Computed values

compound	space group	method	E_form [eV per atom]
orthorhombic KMg₄(PO₄)₃	Pnnm	r²SCAN	-2.82
rhombohedral In₃CrF₆	R3̄	r²SCAN+U	-2.33